Formula & Space group & Case & Method & Result & lab value \\
\hline
Ru$_{2}$GeSi & P4/mmm, no. 123 & arsenic substitutional on silicon, with 25% arsenic & LAK & D(E) averaged from about 0.4 eV below to about 0.4 eV above E$_{F}$ 0.223 states/eV per atom & - \\
MgSiO$_{3}$ & Imm2, no. 44 & - & SevenNet-l3i5 (machine-learned potential) & modulus of rigidity (Hill average) 84.57 GPa; Young's modulus E in the Hill approximation 214.9 GPa & MgSiO3 (enstatite, orthorhombic pyroxene): shear modulus = 75.7 GPa (298 K, isotropic average); MgSiO3 (phase not stated): Young's modulus = 90 GPa (ceramic) \\